Simulation summary

At the PBEsol+DMFT level, C$_{2}$CuK$_{2}$O$_{6}$ [Fdd2] (P = 3 GPa) shows a largest screened d-shell local moment in the paramagnetic phase of 0.830 Bohr magnetons and a largest instantaneous d-shell magnetic moment of 0.925 Bohr magnetons.
At the PBEsol+DMFT level, Cs$_{2}$NiRhS$_{4}$ (cesium nickel rhodium sulfide) [P2/c] shows a largest screened d-shell local moment in the paramagnetic phase of 0.672 Bohr magnetons, a largest instantaneous d-shell magnetic moment of 1.215 Bohr magnetons and a m*/m$_{band}$ of 1.963.
According to PBEsol+DMFT, the Sr-Co compound SrCo$_{3}$ [R$\bar{3}$m] has a largest screened d-shell local moment in the paramagnetic phase of 0.884 Bohr magnetons, a largest instantaneous d-shell magnetic moment of 1.610 Bohr magnetons and a m*/m$_{band}$ of 2.791.
According to PBEsol+DMFT, CoNi5Cu4 [P4/mmm] has a largest screened d-shell local moment in the paramagnetic phase of 1.049 Bohr magnetons, a largest instantaneous d-shell magnetic moment of 1.661 Bohr magnetons and a m*/m$_{band}$ of 2.248.
According to PBEsol+DMFT, B2 RuV [Pm$\bar{3}$m] (P = 12 GPa) has a largest screened d-shell local moment in the paramagnetic phase of 0.399 Bohr magnetons, a largest instantaneous d-shell magnetic moment of 1.867 Bohr magnetons and a m*/m$_{band}$ of 1.339.
According to PBEsol+DMFT, the Co-Ag-Au-In compound CoAg$_{2}$AuIn$_{2}$ [P3m1] has a largest screened d-shell local moment in the paramagnetic phase of 1.551 Bohr magnetons, a largest instantaneous d-shell magnetic moment of 1.806 Bohr magnetons and a m*/m$_{band}$ of 5.075.
According to PBEsol+DMFT, RuPtAl2 [P4/mmm] has a largest screened d-shell local moment in the paramagnetic phase of 0.023 Bohr magnetons, a largest instantaneous d-shell magnetic moment of 1.361 Bohr magnetons and a m*/m$_{band}$ of 1.061.
At the PBEsol+DMFT level, CrB-type vanadium monoboride [Cmcm] shows a largest screened d-shell local moment in the paramagnetic phase of 0.073 Bohr magnetons, a largest instantaneous d-shell magnetic moment of 1.765 Bohr magnetons and a m*/m$_{band}$ of 1.179.
According to PBEsol+DMFT, LaMn2SiGeC [P4mm] has a largest screened d-shell local moment in the paramagnetic phase of 1.790 Bohr magnetons, a largest instantaneous d-shell magnetic moment of 2.566 Bohr magnetons and a m*/m$_{band}$ of 3.642.
At the PBEsol+DMFT level, Ti2TaVN2 [P4mm] (-1.5% biaxial strain in the (100) plane) shows a largest screened d-shell local moment in the paramagnetic phase of 0.214 Bohr magnetons, a largest instantaneous d-shell magnetic moment of 1.819 Bohr magnetons and a m*/m$_{band}$ of 1.202.
At the PBEsol+DMFT level, VPd6Au2 [C2/m] (+1.5% shear strain between [001] and [010]) shows a largest screened d-shell local moment in the paramagnetic phase of 1.625 Bohr magnetons, a largest instantaneous d-shell magnetic moment of 2.389 Bohr magnetons and a m*/m$_{band}$ of 1.972.
At the PBEsol+DMFT level, CaPd$_{4}$O$_{8}$ (calcium palladium oxide) [R$\bar{3}$m] shows a largest screened d-shell local moment in the paramagnetic phase of 1.591 Bohr magnetons and a largest instantaneous d-shell magnetic moment of 1.696 Bohr magnetons.
At the PBEsol+DMFT level, BaCuSO [Pmmm] (+1.5% uniaxial strain along [001]) shows a largest screened d-shell local moment in the paramagnetic phase of 0.009 Bohr magnetons, a largest instantaneous d-shell magnetic moment of 0.359 Bohr magnetons and a m*/m$_{band}$ of 1.001.
According to PBEsol+DMFT, TiNbGaC (titanium niobium gallium carbide) [P$\bar{6}$m2] has a largest screened d-shell local moment in the paramagnetic phase of 0.064 Bohr magnetons, a largest instantaneous d-shell magnetic moment of 1.693 Bohr magnetons and a m*/m$_{band}$ of 1.094.
According to PBEsol+DMFT, titanium monosulphide [P$\bar{6}$m2] has a largest screened d-shell local moment in the paramagnetic phase of 0.000 Bohr magnetons, a largest instantaneous d-shell magnetic moment of 1.579 Bohr magnetons and a m*/m$_{band}$ of 1.177.
At the PBEsol+DMFT level, Mn2GeBr6 [P-31m] (P-31m order with 33% unlike pairs) shows a largest screened d-shell local moment in the paramagnetic phase of 4.876 Bohr magnetons and a largest instantaneous d-shell magnetic moment of 4.888 Bohr magnetons.